{"compound": "Ta3NbCo4Ge4", "space_group": "P-43m", "system": "-0.5% uniaxial strain along [110]", "method": "HSE12", "lowest optical phonon at the zone centre (negative if imaginary) [cm⁻¹]": 120.7}
{"compound": "Heusler Co2FeSi", "system": "-3.6% axial strain along [001] at fixed cross-section", "method": "HSEsol", "lowest optical phonon at the zone centre (negative if imaginary) [cm⁻¹]": 281.6}
{"compound": "TiWVC3", "space_group": "P3m1", "system": "ε_biax = -1% in the (10-10) plane", "method": "DFT (PBEsol)", "lowest optical phonon at the zone centre (negative if imaginary) [cm⁻¹]": 124.5}
{"compound": "TiPtS2Se2", "space_group": "P3m1", "method": "optB88-vdW", "lowest optical phonon at the zone centre (negative if imaginary) [cm⁻¹]": 35.76}
{"compound": "In4SeS3", "space_group": "Cm", "method": "MACE-MPA-0+D3(BJ) (machine-learned potential)", "lowest optical phonon at the zone centre (negative if imaginary) [cm⁻¹]": 51.21}
{"compound": "davemaoite (calcium metasilicate)", "space_group": "Pm-3m", "method": "B1WC", "lowest optical phonon at the zone centre (negative if imaginary) [cm⁻¹]": 233.5}
{"compound": "NbW4Mo", "space_group": "C2/m", "system": "+3% axial strain along [010] at fixed cross-section", "method": "r2SCAN meta-GGA", "lowest optical phonon at the zone centre (negative if imaginary) [cm⁻¹]": 148.1}
{"compound": "sodium cobalt oxide", "space_group": "P4/nmm", "method": "HISS", "remark": "not the ground state", "lowest optical phonon at the zone centre (negative if imaginary) [cm⁻¹]": 97.45}
{"compound": "Hf4N", "space_group": "Pm-3m", "method": "r2SCAN meta-GGA", "lowest optical phonon at the zone centre (negative if imaginary) [cm⁻¹]": 106.8}
{"compound": "In5P4As", "space_group": "Imm2", "method": "DFT (PBEsol)", "lowest optical phonon at the zone centre (negative if imaginary) [cm⁻¹]": 48.32, "mean lattice thermal conductivity at 300 K [W/(m K)]": 33.05, "mean lattice thermal conductivity at 300 K with a single isotope of each element [W/(m K)]": 33.17}
{"compound": "PtPd3", "space_group": "R-3m", "method": "r2SCAN meta-GGA", "lowest optical phonon at the zone centre (negative if imaginary) [cm⁻¹]": 54.53}
{"compound": "PbHfO3", "space_group": "R3m", "method": "DFT (PBEsol)", "lowest optical phonon at the zone centre (negative if imaginary) [cm⁻¹]": 71.98, "mean electronic relative permittivity": 5.913, "long-wavelength refractive index (mean over directions)": 2.432, "birefringence (extraordinary less ordinary index)": -0.045}
{"compound": "ScPt2Ag", "space_group": "I4/mmm", "method": "PET-MAD-S 1.6 (machine-learned potential)", "lowest optical phonon at the zone centre (negative if imaginary) [cm⁻¹]": 106.5}
{"compound": "Ba2CuNiGe6", "space_group": "Amm2", "method": "r2SCAN meta-GGA", "lowest optical phonon at the zone centre (negative if imaginary) [cm⁻¹]": 80.25}
{"compound": "YIrP", "space_group": "P-62m", "method": "PET-OMat-S (machine-learned potential)", "lowest optical phonon at the zone centre (negative if imaginary) [cm⁻¹]": 63.74}
{"compound": "AuPd2Zn", "space_group": "I4/mmm", "method": "PET-OMAD-S (machine-learned potential)", "lowest optical phonon at the zone centre (negative if imaginary) [cm⁻¹]": 136.4}